compound, symmetry, method, result
Y₃CeN₄, "P2/c, #13", HSE06, highest Ce on-site moment magnitude within atom-centered spheres 0.77 μ_B
PtAgLi₂Cl₈, "P-1, #2", HSE06, highest Ag on-site moment magnitude within atom-centered spheres 0.38 μ_B; highest Cl on-site moment magnitude within atom-centered spheres 0.11 μ_B